Simulation summary

Task: estimate the HSE06 hybrid DFT result for La substituting for Y in Y6MoO12 (space group R-3) (5.56% La) (remark: doubtful: the cell may not be fully relaxed).
Answer: calculated widest gap in the density of states around EF 3.736 eV and calculated HOMO-LUMO gap 3.736 eV

Q: What does GGA-PBEsol give for a neutral missing Zr atom (v_{Zr}) in intermetallic Zr2Co2Au (space group P4/mbm) (30-atom simulation cell)?
A: The average outward displacement of the defect's nearest neighbors is -0.319 Å and the displacement d_max of the most displaced host atom is 0.382 Å.

Task: estimate the r2SCAN meta-GGA result for FeB2O4 (space group C2/c) (remark: not the ground state).
Answer: largest atomic spin magnetic moment 3.617 μ_B

Q: What does MACE-MPA-0 (machine-learned potential) give for antiperovskite Na3TeH?
A: The K0 is 28 GPa.

Task: estimate the MACE-MPA-0 (machine-learned potential) result for intermetallic Ti4Cu5Ag7 (space group P-43m).
Answer: mean atomic volume 15.8 Å3/atom

Task: estimate the GGA-PBEsol result for intermetallic Pd4Ag(001) (space group Immm) (thickness t = 13.8 Å).
Answer: work function Φ 5.07 eV

Q: What does PBEsol+DMFT give for a (100) film of Co3PtPd2 (about 11 Å thick (on the ordered crystal's own axes), with Ir for the outermost Pd)?
A: The largest paramagnetic-state d-shell local moment at long times is 1.556 μ_B, the highest instantaneous on-site magnetic moment of the d electrons is 1.877 μ_B and the quasiparticle mass enhancement factor m*/mb is 3.828.

Task: estimate the MACE-MPA-0 (machine-learned potential) result for neutral Pt on the Hf site (Pt_{Hf}) in intermetallic HfPt2Ag (space group P4/mmm) (vs. pure elements, 32 atoms/cell).
Answer: energy of formation 2.89 eV

Task: estimate the AM05 result for intermetallic Ba4Au3Zn (space group Pmm2).
Answer: calculated band gap 0.00 eV

Q: What does r2SCAN+SOC give for WMoSi2 (tungsten molybdenum silicide) (space group P4mm)?
A: The mean atomic volume is 14.0 Å3/atom.

Q: What does HSE06 hybrid DFT give for ScNiAl (space group P-62m)?
A: The calculated band gap is 0.00 eV.

Q: What does GGA-PBEsol give for intermetallic RuSn(110) (space group Pm-3m) (thickness t = 4.5 Å)?
A: The calculated band gap is 0.00 eV.

Q: What does r2SCAN+D3(BJ)-ATM give for Bi substituting for Te in Ba6S5Te (space group C2/m) (1 in 4)?
A: The net μ_spin per cell is 1 μ_B and the largest atomic spin magnetic moment is 0.565 μ_B.

Task: estimate the HSE06 hybrid DFT result for SnHgCu2SeS3 (space group Cm).
Answer: mean atomic volume 22.4 Å3/atom

Q: What does GGA-PBEsol give for a neutral Se vacancy (next to 1 Al, 2 Cr and 1 Zn) in Zn2Cr3AlSe8 (space group R-3m) (28-atom cell, from the pure elements)?
A: The energy of formation is 3.17 eV.

Task: estimate the r2SCAN+D3(BJ)-ATM result for a neutral missing Cu atom (v_{Cu}) in intermetallic Nb2Cu3Al (space group P63/mmc) (vs. pure elements, 36 atoms/cell) (remark: doubtful: it includes the strain energy of another functional's geometry).
Answer: energy of formation 1.92 eV

Task: estimate the r2SCAN meta-GGA result for Sr2Au6Ge3 (strontium gold germanide) (space group P31m).
Answer: unit-cell parameter a 7.828 Å and lattice parameter c 4.525 Å

Q: What does r2SCAN meta-GGA give for Zr at the Sc position (Zr_{Sc}) in intermetallic BaSc2Pt2 (space group I4/mmm) (1 of 10 replaced)?
A: The substitutional energy is 0.58 eV.

Task: estimate the r2SCAN+D3(BJ) result for a neutral Cu vacancy in Cu2HfBr6 (space group R-3) (36-atom cell).
Answer: average outward displacement of the defect's nearest neighbors -0.071 Å and displacement d_max of the most displaced host atom 0.331 Å

Q: What does PET-OMat-S (machine-learned potential) give for intermetallic CoAu2Zn5 (space group I4/mmm)?
A: The shear modulus (VRH average) is 31.84 GPa, the VRH Young's modulus is 87.16 GPa, the elastic constant C11 is 149.7 GPa, the elastic constant C12 is 88.67 GPa, the elastic constant C13 is 100.4 GPa and the elastic constant C33 is 121.5 GPa.

Q: What does optB88-vdW give for HfVBr6 (hafnium vanadium bromide) (space group P-31m)?
A: The largest atomic spin magnetic moment is 2.575 μ_B.

Task: estimate the r2SCAN meta-GGA result for a neutral native Ge interstitial (Ge_{i}) in CoNbGe2 (cobalt niobium germanide) (space group P4/nmm) (32-atom simulation cell).
Answer: displacement d_max of the most displaced host atom 0.986 Å

Task: estimate the TASK result for Te at the S position (Te_{S}) (site 2 of 2) in ZrSSe (space group Pmn21) (x_Te = 6.25%).
Answer: calculated widest gap in the density of states around EF 1.293 eV and calculated HOMO-LUMO gap 1.293 eV
In the lab, ZrSSe (P-3m1) shows a band gap of 1.46 eV (single crystal, n-type, approximate).

Task: estimate the B3LYP result for Te at the I position (Te_{I}) (site 1 of 2) in FeCuBr2I2 (space group P1) (1 of 8 replaced).
Answer: calculated widest gap in the density of states around EF 1.677 eV, calculated HOMO-LUMO gap 1.677 eV, net μ_spin per cell 1 μ_B and largest atomic spin magnetic moment 3.820 μ_B